V_O near the orthorhombic HfO₂(100)/amorphous SiO₂ interface, 5.8 Å into the orthorhombic HfO2 from interface 1, total charge 0, reaction: among the atoms of the O vacancy + H2, a step that breaks Hf-H and forms Hf-H and Hf-H
functional: DFT-r2SCAN
remark: one path at one site in one model; a more direct path may be much lower; a doubtful saddle; no saddle lies above both ends; not checked against measurements
ETS − E(site⁰) − E(H₂, gas): -0.47 eV